Compound & Symmetry & Case & Theory & Remark & Result \\
\hline
diamond cubic Si & Fd-3m & vacancy of Si next to interstitial Li, net spin 2 μB at charge +1 and 3 μB at charge 0 & r2SCAN meta-GGA & the spin is unsure & ΔQ (+1/0) 2.57 amu^½ Å; maximum ionic displacement between the +1 and 0 charge states 0.56 Å \\
beta-silicon nitride & - & Pt substitutional on Si (PtSi), net spin 1 μB at charge +1 and 0 μB at charge 0 & HISS & - & ΔQ (+1/0) 1.54 amu^½ Å; maximum ionic displacement between the +1 and 0 charge states 0.09 Å \\
regular Si atom (as a self-trapping site) near the interface of monoclinic HfO2(001) on amorphous SiO2 & - & 0.6 Å into the amorphous SiO2 from interface 1, at a site bonded to 4 O & HSE06 hybrid DFT & one site in one model; the carrier is trapped on other atoms nearby; this method missed its lab check; includes rebonding & ΔQ (+2/0) 8.9 amu^½ Å \\
baddeleyite-type hafnium oxide & - & As substitutional on O (AsO), on the O site with 3 Hf neighbours at a mean 2.08 Å, net spin 0 μB at charge +1 and 1 μB at charge 0 & DD-r²SCAN & it has rearranged away from the named sites; one charge is never the lowest (negative U) & ΔQ (+1/0) 5.35 amu^½ Å; maximum ionic displacement between the +1 and 0 charge states 0.49 Å \\
O vacancy near the interface of SiO$_2$ on Si$_3$N$_4$ & - & 0.2 Å into the amorphous Si3N4 from interface 1, at a site bonded to 2 Si & HSE06 hybrid DFT & one site in one model; one charge is only metastable; the glass itself may hold the carrier; the defect moves or rebonds away from this site; not converged with the cell's size; this method missed its lab check; includes rebonding & ΔQ (+2/0) 21.0 amu^½ Å \\
w-aluminum nitride & - & Si substitutional on N (SiN), net spin 1 μB at charge +4 and 2 μB at charge +3 & HISS & it has rearranged away from the named sites; one charge is never the lowest (negative U); an unsure charge correction & ΔQ (+4/+3) 4.71 amu^½ Å; maximum ionic displacement between the +4 and +3 charge states 0.73 Å \\
wurtzite gallium nitride & - & Na substitutional on Ga (NaGa), net spin 1 μB at charge -1 and 0 μB at charge -2 & DD-r²SCAN & - & ΔQ (-1/-2) 1.69 amu^½ Å; maximum ionic displacement between the -1 and -2 charge states 0.11 Å \\
4H-silicon carbide & P6$_3$mc & Si vacancy adjacent to a Si vacancy (VSi–VSi), on the hexagonal site of Si and the quasi-cubic site of Si, net spin 6 μB at charge -2 and 5 μB at charge -3, in a metastable form at charge -2 and -3 & DD-r²SCAN & the same atoms are lower as another defect; the pair isn't bound at some charges & ΔQ (-2/-3) 0.75 amu^½ Å; maximum ionic displacement between the -2 and -3 charge states 0.05 Å \\
H interstitial near the nitrided SiO$_2$/4H-SiC interface on the polar faces & - & 3.5 Å into the amorphous SiO2 from interface 1, the Si face, (0001), of 4H-SiC against nitrided SiO2, bonded to 1 C at charge +1, bonded to 1 Si at charge -1 & HSE06 hybrid DFT & one site in one model; a metastable level; its depth differs with its charge; this method missed its lab check; includes rebonding & ΔQ (0/-1) 11.4 amu^½ Å \\
IGZO & P2/m & F at an interstitial site (F$_{\mathrm{i}}$), with its cations ordered, net spin 1 μB at charge 0 and 0 μB at charge -1 & r2SCAN meta-GGA & - & ΔQ (0/-1) 4.83 amu^½ Å; maximum ionic displacement between the 0 and -1 charge states 0.57 Å \\
alpha-quartz silica & P3$_2$21 & Fe at an interstitial site (Fe$_{\mathrm{i}}$), net spin 3 μB at charge -1 and 2 μB at charge -2, in a metastable form at charge -2 & r2SCAN meta-GGA & - & ΔQ (-1/-2) 11.99 amu^½ Å; maximum ionic displacement between the -1 and -2 charge states 0.80 Å \\
monoclinic zirconia & P2$_1$/c & Ca substitutional on Zr (CaZr), net spin 0 μB at charge 0 and 1 μB at charge -1 & HISS & one charge is never the lowest (negative U) & ΔQ (0/-1) 6.41 amu^½ Å; maximum ionic displacement between the 0 and -1 charge states 1.22 Å \\